| formula | case | method | remark | minimum bond distance r_min(Zn–O) [Å] | longest Zn–O bond length [Å] |
|---|---|---|---|---|---|
| hydroxylated wz-ZnO(0001) (5.6 μ-OH nm⁻²) | surface Zn atom (bonded to 5 O; 1.2 Å below the adsorbate-free surface's top heavy atom; one of 2 alike) beside intact adsorbed iPrOH, surface concentration Γ = 0.92 nm⁻² | r2SCAN+rVV10 | the slab has an unscreened polarization field; at best metastable, as a reacted form is lower; a bond of the surface opens | 1.98 | 2.18 |